formula	symmetry	system	theory	remark	principal ¹⁷O hyperfine value (smallest in size) [MHz]	principal ¹⁷O hyperfine value (middle in size) [MHz]	principal ¹⁷O hyperfine value (largest in size) [MHz]	core-polarization part of the isotropic ¹⁷O hyperfine coupling [MHz]
HfZrO<sub>4</sub>	Pc, no. 7	Mn incorporated on the Hf sublattice (Mn<sub>Hf</sub>), polar orthorhombic phase, Hf and Zr in alternate (001) planes, charge +1, spin 2, about C1 symmetry, nucleus: O with 1 Mn at 1.87 Å and 2 Zr at 2.07 to 2.22 Å, 1.87 Å from the atom with the most spin	HSE06 hybrid DFT	a state with opposed spins is lower; the ground state is unsure	-3.45	-4.66	5.78	-0.14
HfSiO4	I41/amd	Al on Si's site next to Si on Hf's site, charge 0, spin 1/2, about C1 symmetry, nucleus: O with 1 Si at 1.63 Å and 2 Hf at 2.13 to 2.24 Å, 4.92 Å from the atom with the most spin	HSE06 hybrid DFT	a lower, rearranged state exists	-0.45	-0.58	-9.37	2.30